DFT results

| Formula | Case | Method | Remark | Result |
|---|---|---|---|---|
| low-density amorphous InGaZnO4 (4.75 g/cm³) | H atom (neighbours Ga at 1.64 Å (which has 3 O), In at 2.00 Å (4 O); nearest O at 2.61 and 2.70 Å) at an O vacancy holding two H (charge +1; as two H on metals; the missing O was bonded to 2 In and 1 Ga; nearest metals Ga at 1.7 Å, In at 2.0 Å, In at 2.4 Å, Ga at 3.3 Å and Zn at 3.9 Å) | LAK on r²SCAN geometries | a learned potential made the glass; the structure isn't a minimum in HSE06; this form is never the stable one in HSE06 | isotropic ¹H hyperfine coupling 17 MHz; principal ¹H hyperfine value (smallest in size) 13.5 MHz; principal ¹H hyperfine value (middle in size) 15.0 MHz; principal ¹H hyperfine value (largest in size) 22.6 MHz |
| a-InGaZnO (In:Ga:Zn = 2:1:3) | H that isn't a hydroxyl's at interstitial H (charge 0; with a neutral H atom or a hole on O) | r2SCAN meta-GGA | a learned potential made the glass; such forms are almost never the stable ones; most sites ionize in HSE06 | isotropic ¹H hyperfine coupling (mean over 4 sites) 617 MHz; isotropic ¹H hyperfine coupling (lowest of 4 sites) 413 MHz; isotropic ¹H hyperfine coupling (highest of 4 sites) 929 MHz; scatter (1σ) of the isotropic ¹H hyperfine coupling (over 4 sites) 243 MHz |
| amorphous InZnO_x (In/Zn = 1/5) | H atom (neighbours Zn at 1.64 Å (which has 4 O), Zn at 1.78 Å (3 O); nearest O at 2.18 and 2.37 Å) with the most spin in its sphere at interstitial H (charge 0; as H on metal; nearest metals Zn at 1.6 Å, Zn at 1.8 Å, In at 2.7 Å, Zn at 2.9 Å and Zn at 2.9 Å) | LAK on r²SCAN geometries | a learned potential made the glass; the structure isn't a minimum in HSE06; this form is never the stable one in HSE06 | isotropic ¹H hyperfine coupling 636 MHz; principal ¹H hyperfine value (smallest in size) 633 MHz; principal ¹H hyperfine value (middle in size) 636 MHz; principal ¹H hyperfine value (largest in size) 637 MHz |
| amorphous GaZnO_x (Ga/Zn = 1/1) | H atom (neighbours Zn at 1.78 Å (which has 3 O), Zn at 1.80 Å (3 O); nearest O at 2.45 and 2.48 Å; H at 1.52 Å) at an O vacancy holding two H (charge +1; as two H on metals; the missing O was bonded to 2 Ga and 1 Zn; nearest metals Ga at 2.0 Å, Zn at 2.0 Å, Ga at 2.4 Å, Zn at 3.1 Å and Ga at 3.2 Å) | LAK on r²SCAN geometries | a learned potential made the glass; the structure isn't a minimum in HSE06; this form is never the stable one in HSE06 | isotropic ¹H hyperfine coupling 471 MHz; principal ¹H hyperfine value (smallest in size) 464 MHz; principal ¹H hyperfine value (middle in size) 466 MHz; principal ¹H hyperfine value (largest in size) 484 MHz |
| a-InGaZnO (In:Ga:Zn = 1:4:1) | H atom (neighbours Zn at 1.70 Å (which has 3 O), In at 2.04 Å (4 O); nearest O at 2.66 and 2.71 Å) at an O vacancy holding one H (charge 0; as H on metal; the missing O was bonded to 1 In, 1 Ga and 1 Zn; nearest metals Ga at 1.7 Å, In at 1.8 Å, Zn at 2.1 Å, Ga at 3.5 Å and Zn at 3.6 Å) | r2SCAN meta-GGA | not checked against measurements; a learned potential made the glass; it may ionize in a larger cell; this form is never the stable one in HSE06 | isotropic ¹H hyperfine coupling 299 MHz; principal ¹H hyperfine value (smallest in size) 295 MHz; principal ¹H hyperfine value (middle in size) 296 MHz; principal ¹H hyperfine value (largest in size) 307 MHz |
| a-InGaZnO (In:Ga:Zn = 1:2:1) | H atom (neighbours Ga at 1.57 Å (which has 4 O); nearest O at 2.29 and 2.64 Å) at an O vacancy holding one H (charge 0; as H on metal; the missing O was bonded to 1 In and 2 Ga; nearest metals In at 1.7 Å, Ga at 1.8 Å, In at 2.7 Å, Ga at 2.8 Å and Ga at 3.3 Å) | LAK on r²SCAN geometries | not checked against measurements; a learned potential made the glass; it may ionize in a larger cell; this form is never the stable one in HSE06 | isotropic ¹H hyperfine coupling 15.5 MHz; principal ¹H hyperfine value (smallest in size) 14.5 MHz; principal ¹H hyperfine value (middle in size) 14.7 MHz; principal ¹H hyperfine value (largest in size) 17.3 MHz |
| amorphous InZnO_x (In/Zn = 1/1) | H atom (neighbours Zn at 1.72 Å (which has 4 O), Zn at 1.87 Å (4 O); nearest O at 2.23 and 2.31 Å) with the most spin in its sphere at interstitial H (charge 0; as H on metal; nearest metals Zn at 1.7 Å, Zn at 1.9 Å, Zn at 2.5 Å, Zn at 3.1 Å and Zn at 3.1 Å) | r2SCAN meta-GGA | a learned potential made the glass; the structure isn't a minimum in HSE06; this form is never the stable one in HSE06 | isotropic ¹H hyperfine coupling 796 MHz; principal ¹H hyperfine value (smallest in size) 795 MHz; principal ¹H hyperfine value (middle in size) 796 MHz; principal ¹H hyperfine value (largest in size) 798 MHz |
| a-InGaZnO (In:Ga:Zn = 1:1:2) | H atom (neighbours Zn at 2.20 Å (which has 4 O), In at 2.25 Å (5 O); nearest O at 1.83 and 2.63 Å; H at 0.787 Å) at an O vacancy holding two H (charge +1; as H2; the missing O was bonded to 2 In and 2 Zn; nearest metals In at 2.1 Å, Zn at 2.3 Å, In at 2.6 Å, Zn at 3.0 Å and Ga at 3.4 Å) | LAK on r²SCAN geometries | not checked against measurements; a learned potential made the glass; it may ionize in a larger cell; this form is never the stable one in HSE06 | isotropic ¹H hyperfine coupling 150 MHz; principal ¹H hyperfine value (smallest in size) 148 MHz; principal ¹H hyperfine value (middle in size) 150 MHz; principal ¹H hyperfine value (largest in size) 152 MHz |
| amorphous In-Zn oxide (In:Zn = 1:2) | H atom (neighbours Zn at 1.66 Å (which has 3 O), In at 2.18 Å (5 O); nearest O at 2.35 and 2.47 Å) with the most spin in its sphere at interstitial H (charge 0; as H on metal; nearest metals Zn at 1.7 Å, In at 2.2 Å, Zn at 2.3 Å, Zn at 2.7 Å and In at 3.2 Å) | r2SCAN meta-GGA | a learned potential made the glass; the structure isn't a minimum in HSE06; this form is never the stable one in HSE06 | isotropic ¹H hyperfine coupling 765 MHz; principal ¹H hyperfine value (smallest in size) 764 MHz; principal ¹H hyperfine value (middle in size) 765 MHz; principal ¹H hyperfine value (largest in size) 767 MHz |
| amorphous Ga2O3 | H atom (neighbours Ga at 1.75 Å (which has 4 O), Ga at 1.78 Å (4 O); nearest O at 2.38 and 2.69 Å) at an O vacancy holding one H (charge 0; as H on metal; the missing O was bonded to 3 Ga; nearest metals Ga at 1.9 Å, Ga at 2.0 Å, Ga at 3.0 Å, Ga at 3.0 Å and Ga at 3.0 Å) | LAK on r²SCAN geometries | not checked against measurements; a learned potential made the glass; this form is never the stable one in HSE06 | isotropic ¹H hyperfine coupling 13.7 MHz; principal ¹H hyperfine value (smallest in size) 10.9 MHz; principal ¹H hyperfine value (middle in size) 11.4 MHz; principal ¹H hyperfine value (largest in size) 18.9 MHz |
| a-InGaZnO (In:Ga:Zn = 3:1:2) | H atom (neighbours In at 2.40 Å (which has 5 O); nearest O at 2.40 and 2.58 Å) with the most spin in its sphere at interstitial H (charge 0; as H on metal; nearest metals In at 2.4 Å, Zn at 2.7 Å, Zn at 2.8 Å, Zn at 3.0 Å and In at 3.1 Å) | LAK on r²SCAN geometries | a learned potential made the glass; the structure isn't a minimum in HSE06; this form is never the stable one in HSE06 | isotropic ¹H hyperfine coupling 1298 MHz; principal ¹H hyperfine value (smallest in size) 1295 MHz; principal ¹H hyperfine value (middle in size) 1299 MHz; principal ¹H hyperfine value (largest in size) 1301 MHz |
| a-InGaZnO (In:Ga:Zn = 1:1:4) | H atom (neighbours Zn at 1.71 Å (which has 3 O), In at 1.98 Å (5 O); nearest O at 2.46 and 2.57 Å) at interstitial H (charge 0; as H on metal; nearest metals Zn at 1.7 Å, In at 2.0 Å, Zn at 2.7 Å, In at 2.8 Å and Zn at 3.2 Å) | LAK on r²SCAN geometries | a learned potential made the glass; the structure isn't a minimum in HSE06; this form is never the stable one in HSE06 | isotropic ¹H hyperfine coupling 368 MHz; principal ¹H hyperfine value (smallest in size) 367 MHz; principal ¹H hyperfine value (middle in size) 368 MHz; principal ¹H hyperfine value (largest in size) 369 MHz |
| amorphous InGaO_x (In/Ga = 1/5) | H atom (neighbours Ga at 1.57 Å (which has 3 O), In at 2.10 Å (5 O); nearest O at 2.56 and 2.56 Å) at an O vacancy holding one H (charge 0; as H on metal; the missing O was bonded to 1 In and 2 Ga; nearest metals Ga at 1.8 Å, In at 2.1 Å, Ga at 2.7 Å, Ga at 3.5 Å and Ga at 3.6 Å) | LAK on r²SCAN geometries | not checked against measurements; a learned potential made the glass; it may ionize in a larger cell; this form is never the stable one in HSE06 | isotropic ¹H hyperfine coupling 13.7 MHz; principal ¹H hyperfine value (smallest in size) 12.7 MHz; principal ¹H hyperfine value (middle in size) 12.9 MHz; principal ¹H hyperfine value (largest in size) 15.5 MHz |
| amorphous GaZnO_x (Ga/Zn = 2/1) | H atom (neighbours Zn at 1.79 Å (which has 4 O), Zn at 1.93 Å (4 O); nearest O at 2.31 and 2.39 Å) with the most spin in its sphere at interstitial H (charge 0; as H on metal; nearest metals Zn at 1.8 Å, Zn at 1.9 Å, Zn at 2.8 Å, Zn at 3.1 Å and Ga at 3.3 Å) | HSE06 on r²SCAN geometries | a learned potential made the glass; this form is never the stable one in HSE06 | isotropic ¹H hyperfine coupling 1010 MHz; principal ¹H hyperfine value (smallest in size) 1007 MHz; principal ¹H hyperfine value (middle in size) 1010 MHz; principal ¹H hyperfine value (largest in size) 1013 MHz |
| amorphous Ga-Zn oxide (Ga:Zn = 5:1) | H atom (neighbours Zn at 1.86 Å (which has 4 O), Ga at 1.94 Å (4 O), Ga at 2.19 Å (4 O); nearest O at 2.13 and 2.16 Å) with the most spin in its sphere at interstitial H (charge 0; as H on metal; nearest metals Zn at 1.9 Å, Ga at 1.9 Å, Ga at 2.2 Å, Ga at 2.9 Å and Zn at 2.9 Å) | LAK on r²SCAN geometries | a learned potential made the glass; this form is never the stable one in HSE06 | isotropic ¹H hyperfine coupling 1071 MHz; principal ¹H hyperfine value (smallest in size) 1065 MHz; principal ¹H hyperfine value (middle in size) 1069 MHz; principal ¹H hyperfine value (largest in size) 1078 MHz |
| a-InGaZnO (In:Ga:Zn = 1:3:6) | H atom (neighbours Zn at 1.70 Å (which has 3 O), Zn at 1.71 Å (3 O); nearest O at 2.73 and 2.79 Å) at an O vacancy holding one H (charge 0; as H on metal; the missing O was bonded to 4 Zn; nearest metals Zn at 2.0 Å, Zn at 2.0 Å, Zn at 2.0 Å, Zn at 2.2 Å and Zn at 3.2 Å) | r2SCAN meta-GGA | not checked against measurements; a learned potential made the glass; it may ionize in a larger cell; this form is never the stable one in HSE06 | isotropic ¹H hyperfine coupling 110 MHz; principal ¹H hyperfine value (smallest in size) 106 MHz; principal ¹H hyperfine value (middle in size) 108 MHz; principal ¹H hyperfine value (largest in size) 115 MHz |